compound  space group  functional  reflectance (λ = 450 nm) [%]  reflectance (λ = 550 nm) [%]  reflectance (λ = 633 nm) [%]  reflectance (λ = 650 nm) [%]
Y3Mg3C  No. 227  r2SCAN meta-GGA  50  55  60  60